Simulation summary

crystal & system & theory & remark & result \\
\hline
gaseous NbF2Cl2 & name: dichlorodifluoroniobium & ωB97X-D3(BJ) & - & zero-point energy 0.183 eV; lowest harmonic wavenumber 70 cm-1; highest harmonic wavenumber 718 cm-1 \\
gaseous SnF4(py)⁻ & doublet, anion of: tetrafluoro(pyridine)tin & ωB97X-D3(BJ) & - & zero-point energy 2.652 eV \\
gaseous TiCl3(OPh)⁺ & doublet, cation of: trichloro(phenoxo)titanium & ωB97X-D3(BJ) & - & zero-point energy 2.707 eV \\
gaseous [ZnCl2]2 & name: zinc dichloride dimer & ωB97X-D3(BJ) & - & zero-point energy 0.156 eV; lowest harmonic wavenumber 26 cm-1; highest harmonic wavenumber 450 cm-1 \\
gaseous IrCl(PF3)2 & name: chlorobis(trifluorophosphine)iridium & ωB97X-D3(BJ) & - & zero-point energy 0.654 eV \\
gaseous Rh(CO)(NO)⁻ & doublet, anion of: carbonyl(nitrosyl)rhodium & ωB97X-D3(BJ) & - & zero-point energy 0.366 eV; lowest harmonic wavenumber 56 cm-1; highest harmonic wavenumber 1963 cm-1 \\
gaseous Mg(SH)2⁺ & doublet, cation of: bis(sulfanyl)magnesium & ωB97X-D3(BJ) & - & zero-point energy 0.510 eV; lowest harmonic wavenumber 148 cm-1; highest harmonic wavenumber 2730 cm-1 \\
gaseous SiCl2(OMe)⁺ & singlet, cation of: dichloro(methoxo)silicon & ωB97X-D3(BJ) & - & zero-point energy 1.293 eV; lowest harmonic wavenumber 82 cm-1; highest harmonic wavenumber 3222 cm-1 \\
gaseous W(NH2)2⁺ & quartet, cation of: diamidotungsten & ωB97X-D3(BJ) & - & zero-point energy 1.365 eV; lowest harmonic wavenumber 163 cm-1; highest harmonic wavenumber 3611 cm-1 \\
gaseous GaEt2Cl⁻ & doublet, anion of: chlorodiethylgallium & ωB97X-D3(BJ) & - & zero-point energy 3.527 eV \\
gaseous Si(SiCl3)Cl⁻ & doublet, anion of: chloro(trichlorosilyl)silicon & ωB97X-D3(BJ) & - & zero-point energy 0.203 eV; lowest harmonic wavenumber 41 cm-1; highest harmonic wavenumber 561 cm-1 \\
gaseous SeCl(OEt)⁻ & doublet, anion of: chloro(ethoxo)selenium & ωB97X-D3(BJ) & - & zero-point energy 1.921 eV \\
gaseous BH2(NEt2)⁺ & doublet, cation of: (diethylamino)borane & ωB97X-D3(BJ) & - & zero-point energy 4.370 eV \\
gaseous Nb(NtBu)(NEt2)3 & name: (tert-butylimido)tris(diethylamido)niobium (TBTDEN) & ωB97X-D3(BJ) & - & zero-point energy 14.880 eV \\
gaseous ZnEt2(SMe2)⁻ & doublet, in loosely held pieces, anion of: (dimethyl sulfide)diethylzinc & ωB97X-D3(BJ) & more diffuse functions might bind the anion more; the ion is at best metastable & zero-point energy 5.565 eV \\
gaseous Fe(allyl)⁻ & quintet, anion of: (allyl)iron & ωB97X-D3(BJ) & - & zero-point energy 1.835 eV \\
gaseous PtO⁻ & doublet, anion of: platinum monoxide & ωB97X-D3(BJ) & - & zero-point energy 0.051 eV; harmonic wavenumber 819 cm-1 \\
gaseous Mo(CO)6⁻ & doublet, anion of: hexacarbonylmolybdenum & ωB97X-D3(BJ) & - & zero-point energy 1.266 eV \\
gaseous SiF3(NHtBu)⁻ & doublet, anion of: (tert-butylamino)trifluorosilane & ωB97X-D3(BJ) & the ion is at best metastable & zero-point energy 3.989 eV \\
gaseous AlMeBr2⁻ & doublet, anion of: dibromo(methyl)aluminium & ωB97X-D3(BJ) & - & zero-point energy 1.017 eV; lowest harmonic wavenumber 84 cm-1; highest harmonic wavenumber 3110 cm-1 \\
gaseous Ti(vinyl)(OMe)3 & name: trimethoxo(vinyl)titanium & ωB97X-D3(BJ) & - & zero-point energy 4.557 eV \\
gaseous MoOCl(NH2)⁺ & doublet, cation of: amidochlorooxomolybdenum & ωB97X-D3(BJ) & - & zero-point energy 0.837 eV; lowest harmonic wavenumber 86 cm-1; highest harmonic wavenumber 3572 cm-1 \\
gaseous SnBr2 & name: tin dibromide & ωB97X-D3(BJ) & - & zero-point energy 0.038 eV \\
gaseous SeBr4⁻ & doublet, anion of: selenium tetrabromide & ωB97X-D3(BJ) & - & zero-point energy 0.078 eV; lowest harmonic wavenumber 14 cm-1; highest harmonic wavenumber 219 cm-1 \\
gaseous InHF2⁺ & doublet, rearranged, cation of: difluorohydridoindium & ωB97X-D3(BJ) & - & zero-point energy 0.344 eV \\
gaseous Hf(NMe2)2(OH)⁺ & singlet, cation of: bis(dimethylamido)(hydroxo)hafnium & ωB97X-D3(BJ) & - & zero-point energy 4.847 eV \\
gaseous Ag(CO)⁺ & singlet, cation of: carbonylsilver & ωB97X-D3(BJ) & - & zero-point energy 0.189 eV \\
gaseous BeF2 & name: beryllium difluoride & ωB97X-D3(BJ) & - & zero-point energy 0.185 eV \\
gaseous RuCpCl(CO) & name: carbonylchloro(cyclopentadienyl)ruthenium & ωB97X-D3(BJ) & - & zero-point energy 2.593 eV \\
gaseous Mo(CF3)Cl5⁺ & doublet, rearranged, cation of: pentachloro(trifluoromethyl)molybdenum & ωB97X-D3(BJ) & - & zero-point energy 0.607 eV \\
gaseous Ta(NEt)I3⁺ & doublet, cation of: (ethylimido)triiodotantalum & ωB97X-D3(BJ) & - & zero-point energy 1.937 eV \\
gaseous C6F5⁺ & singlet, cation of: pentafluorophenyl radical & ωB97X-D3(BJ) & a ground state's spin is unsure & zero-point energy 1.295 eV \\